[r2SCAN] HfNiGa (#189): incompressibility = 163 GPa
[r2SCAN+U] RaBa2Cu2O5 (Cmcm): incompressibility = 89 GPa
[r2SCAN] TaW2GeSi5 (P4/nmm): incompressibility = 212 GPa
[r2SCAN+rVV10] ZrTa2S6 (#12): incompressibility = 46 GPa
[r2SCAN] Hf2TiSnC2 (P63/mmc): incompressibility = 166 GPa
[r2SCAN] AgBiHfTiO6 (#146): incompressibility = 119 GPa
[r2SCAN+U] 9R-BaMnO3 (#166): incompressibility = 118 GPa
[r2SCAN] CaCu2Ga8 (#139): incompressibility = 77 GPa
[r2SCAN+rVV10] Cd2PI (Pna21): incompressibility = 35 GPa
[r2SCAN+rVV10] AgCdGaTe3 (Cm): incompressibility = 46 GPa
[r2SCAN] TlNi3ScHf3Te8 (#156): incompressibility = 27 GPa
[r2SCAN] Ti5MoB4C2N2 (#166): incompressibility = 282 GPa
[r2SCAN] W2MoB6 (#63): incompressibility = 314 GPa
[r2SCAN+rVV10] AlAsTe (#62): incompressibility = 22 GPa
[r2SCAN] Po2Te (#123): incompressibility = 49 GPa
[r2SCAN] Cr2ZrVO6 (P-31c): incompressibility = 225 GPa
[r2SCAN] CaSc4O6 (#63): incompressibility = 162 GPa
[PBEsol] Ru4RhPdAg6Zn3Ge2Si (#99): incompressibility = 163 GPa
[r2SCAN+U] LiNi3AlO8 (R-3m): incompressibility = 135 GPa
[r2SCAN] ordered In0.5Ga0.5F3 (#148): incompressibility = 30 GPa
[r2SCAN+rVV10] ordered TlSe0.5S0.5 (#69): incompressibility = 32 GPa
[r2SCAN+rVV10] BiAsO4 (#15): incompressibility = 151 GPa
[r2SCAN] CaPt2Al2 (I4/mmm): incompressibility = 111 GPa
[r2SCAN] SnBi2Sb2 (P-3m1): incompressibility = 33 GPa